LAK on r²SCAN geometries predicts that an O atom (bonded to 1 In, 1 Ga and 2 Zn; 4.00 Å from the defect) at interstitial H (charge -1; as a hydroxyl; nearest metals Zn at 2.2 Å, Zn at 2.3 Å, In at 2.5 Å, In at 2.6 Å and In at 2.7 Å) in InGaZnO$_4$ quenched into the amorphous state at 270 K ps⁻¹ (remark: such values missed their lab check; a learned potential made the glass; metals trap two of the electrons, and in HSE06 such forms are almost never as stable as charge +1; includes a lasting rearrangement of the glass) has a quadrupole coupling C_Q of ¹⁷O of 2.03 MHz. RPBE on r²SCAN geometries gives Au-for-Ta substitution in amorphous Ta$_4$N$_5$ (site-averaged) (remark: not checked against measurements; a learned potential made the glass; some hops differ from the host atom's; only 1 site gave a value; sites were chosen for an easy hop of the host's atom) an activation energy of the vacancy hop relative to Ta's own (barrier difference less binding) of 0.65 eV. LAK + Landauer transport gives S at the Σ11 (113)[1-10] symmetric tilt grain boundary in fcc Rh (interstitial, 1.19 solute atoms per nm²) (remark: the same calculation in r2SCAN missed its lab check on pure metals' clean boundaries; may not be converged) a specific resistance added to the clean boundary's of 0.041 fΩ m², a specific resistance of 0.227 fΩ m², a mean electron reflection probability of 35.1 % and a Landauer conductance per area of 1.541 ×10¹⁵ S/m². optB88-vdW//rev-vdW-DF2 predicts that the reaction CH3CCH2* + O* → CH3CCH* + OH* on W(110) (remark: not checked against measurements) has a reaction energy (each species adsorbed separately) of -0.07 eV. LDA on rescaled PBEsol geometries gives the (601) surface of TiN (space group Fm-3m) (unreconstructed, vicinal to (100)) (remark: not checked against measurements) a work function of 3.28 eV. As measured, TiN (Fm-3m) has a work function of 3.74 eV. r²SCAN with HSE06 band edges predicts that Zn on Ca's site in CaF2 (space group Fm-3m) (in the growth that favours it most, with chemical potentials relative to the elements of 0 eV for Zn and -4.92 eV for Ca) (remark: not checked against measurements) has a formation energy with Fermi level at valence band top (charge 0) of 0.74 eV, a formation energy with Fermi level at valence band top (charge -1) of 8.49 eV, a formation energy with Fermi level at valence band top (charge -2) of 16.10 eV and a formation energy with Fermi level in mid gap of 0.74 eV. B2GP-PLYP-D3(BJ)//ωB97X-D3(BJ) predicts that the gas-phase ion-pair formation e⁻ + MoCp2Me → MoCpMe⁺ + Cp⁻ + e⁻ (remark: not checked against measurements) has a thermochemical threshold energy at 0 K of 8.79 eV. r2SCAN predicts that polar orthorhombic (Pca21) HfO2 with Gd on 6.25% of the cation sites and Nb on 6.25% of the cation sites (stress-free, one quasi-random Hf28Gd2Nb2O64 cell) (remark: not checked against measurements) has a mean optical permittivity of 4.80. rev-vdW-DF2 on r²SCAN+rVV10 geometries gives the reaction Si-O + NH3 → Si-NH2 + H-O of one molecule with one Si-O bond in amorphous SiO2 with one OH group to six Si (modelled as Si36O75H6) (at one 1.63 Å bond picked for a low transition state, with the attacked Si bonded to 4 O, and the leaving O to 2 Si at an angle of 138° to the bond) (remark: barely checked against measurements; the glass is a bond-switching model; probably about 0.2 eV too low, to judge by coupled cluster on molecules) a transition-state energy (relative to the free gas and the empty glass) of 0.30 eV and an activation barrier (from the molecule's lowest state beside the bond) of 0.81 eV. r2SCAN gives the $\mathrm{C_{Ge}}$-$\mathrm{N_{Ge}}$ complex in diamond-cubic Ge (expt. lattice, Q = -3) a Bader charge of Ge (one atom 3.9 Å from the defect's centre) of -0.02 e, a Bader charge of Ge (mean over 3 atoms 4.1 Å from the defect's centre) of -0.03 e, a Bader charge of Ge (one atom 4.2 Å from the defect's centre) of -0.03 e, a Bader charge of Ge (mean over 3 atoms 4.4 Å from the defect's centre) of -0.02 e, a Bader charge of Ge (mean over 3 atoms 4.5 Å from the defect's centre) of -0.02 e and a Bader charge of Ge (one atom 5.4 Å from the defect's centre) of -0.04 e. r2SCAN gives brittle cleavage along a (111) sheet of Te solutes occupying Al lattice sites in Al (space group Fm$\bar{3}$m) (Γ_Te = 3.63 nm⁻² (1 per 4 primitive 2D cells), cell charge q = 0, cleaved between atomic planes spaced by 2.30 Å) (remark: the guests' form in the crystal is probably only metastable) a traction (at a rigid opening of 0.25 Å) of 6.50 GPa, a traction (at a rigid opening of 0.45 Å) of 8.20 GPa, a traction (at a rigid opening of 0.65 Å) of 7.79 GPa, a traction (at a rigid opening of 0.9 Å) of 6.64 GPa, a traction (at a rigid opening of 1.4 Å) of 4.36 GPa and a traction (at a rigid opening of 2.2 Å) of 2.04 GPa. HSE06 on r²SCAN+rVV10 geometries gives the noncentrosymmetric orthorhombic Pca2₁ polymorph of Hf$_{0.25}$Zr$_{0.75}$O$_2$ (zero pressure, single Zr$_{24}$Hf$_8$O$_{64}$ SQS realization, uniform (no nucleation or domain walls) switching through the tetragonal phase) a calculated band gap (at the transition state) of 5.89 eV. HSE06 (relaxed in HSE06) predicts that interstitial O in amorphous In-Ga-Zn oxide (In:Ga:Zn = 2:1:1) (at a site where it rests at charge 0 as a peroxide ion, with O bonded to In at 2.25 Å, In at 2.30 Å, In at 2.63 Å, and O bonded to In at 2.18 Å, In at 2.29 Å, In at 2.30 Å) (remark: a learned potential made the glass; not checked against measurements, and a related check on crystals missed; the RPA puts such levels lower in energy; one site in one model; includes a lasting rearrangement of the glass) has a transition level below conduction band (0/-2) of 1.06 eV. r²SCAN ΔSCF on r²SCAN+rVV10 geometries predicts that an N atom (bonded to 2 C and Zr) of intact adsorbed Zr(NMe2)4 on pristine ruthenium (0001) substrate (coverage = 0.99/nm2) (remark: not checked against measurements) has an initial-state part of the N 1s shift (relative to N bonded to 2 C and Zr in gaseous Zr(NMe2)4, after adding the adsorbate-free surface's work function) of 1.72 eV. HSE06 gives the $\mathrm{F_{i}}$-$\mathrm{H_{i}}$ complex in baddeleyite-type HfO$_2$ (charge -1, spin 1/2, about C1 symmetry, nucleus: O with 4 Hf at 2.14 to 2.27 Å, 2.15 Å from the atom with the most spin) (remark: this charge is never the stable one) a principal ¹⁷O hyperfine value (smallest in size) of 4.01 MHz, a principal ¹⁷O hyperfine value (middle in size) of 5.74 MHz, a principal ¹⁷O hyperfine value (largest in size) of -14.9 MHz and a core-polarization part of the isotropic ¹⁷O hyperfine coupling of 3.55 MHz. rev-vdW-DF2 gives AbC AcB-stacked antiparallel bilayer SnSe$_2$ (compressed along the stacking direction at 2 GPa, stacking written bottom first, anions in caps) (remark: not checked against measurements; sensitive to the choice of valence shells) an interlayer spacing between the facing atomic planes of 2.608 Å. RPBE//r²SCAN+rVV10 predicts that the removal of one surface atom as GaCl3(g) on initially bare GaN(10-10), after replacing 1.0 N per nm² by 3 Cl each (0.99 nm² cell) (remark: not checked against measurements; an upper bound) has a removal energy (at the easiest site found, with any ligands taken from the surface) of 3.52 eV. PBE0-D3(BJ)//ωB97X-D3(BJ) predicts that the gas-phase dissociative electron attachment e⁻ + AlMe(OH)2 → Al(OH)2 + CH3⁻ (remark: not checked against measurements) has a thermochemical threshold energy at 0 K of 3.52 eV. a collision-limit estimate on ωB97M-V//PBE0-D3(BJ) with Lindemann falloff predicts that the gas-phase reaction CF2CCHCCF → CF2CCCCF + H (remark: not checked against measurements) has a log10 of an upper bound on the rate constant in s⁻¹ (300 °C, in 100 Pa of N2) of -14.7. HSE06//r²SCAN+rVV10 gives the removal of one surface atom as SiH4(g) on Si(110), with one H on each top Si atom, after adsorbing 1.6 H per nm² (1.25 nm² cell) (remark: not checked against measurements; a rebuilt layer, which a real surface needn't reach; an upper bound) a removal energy (at the easiest site found, with any ligands taken from the surface) of 2.35 eV. optB88-vdW//r²SCAN+rVV10 gives the reaction [C6H4N3]* + MoCl5 → Cl* + [C6H4N3]MoCl4 at a full inhibitor layer of benzotriazole (bound by benzotriazole + OH* → C6H4N3* + H2O; 2.1 per nm²), less one molecule per cell, on amorphous SiO$_2$ with 4.1 OH per 100 Å² of surface (surface cell area 1.45 nm²) (remark: not checked against measurements; from a constrained structure, not a true saddle; one patch of a glass that a learned potential made; the reference layer relaxed to a lower form; the slab has a lower form) a transition-state energy (relative to the separated reactants) of 0.70 eV and an activation barrier (from the adsorbed state) of 1.79 eV. HSE06+rVV10 on r²SCAN+rVV10 geometries gives single sodium atom on free-standing monolayer 1H-MoS$_2$ with O in place of both S atoms of one column (adsorption configuration, supercell of 81 atoms excluding the adatom) (remark: the spin state depends on the k-mesh) a highest filled level relative to the vacuum (on the atom's side) of -4.00 eV and a lowest empty level relative to the vacuum (on the atom's side) of -3.69 eV. ωB97X-D3(BJ) predicts that gaseous RhCp(CO)(CNMe)⁺ (doublet, cation of: carbonyl(cyclopentadienyl)(methyl isocyanide)rhodium) has a Hirshfeld spin population on the carbonyl ligand of 0.06 and a Hirshfeld spin population on the methyl isocyanide ligand of 0.05. r²SCAN with HSE06 band edges predicts that $\mathrm{Sn_{Ba}}$ in tetragonal BaTiO$_3$ (under the most favourable growth conditions for the dopant, Δμ_Sn = 0 eV and Δμ_Ba = -4.07 eV relative to the elemental phases) (remark: the perfect host is probably unstable at 0 K; not checked against measurements) has a formation energy with Fermi level at valence band top (charge +2) of -2.47 eV, a formation energy with Fermi level at valence band top (charge +1) of -1.03 eV, a formation energy with Fermi level at valence band top (charge 0) of 0.64 eV and a formation energy with Fermi level in mid gap of 0.62 eV.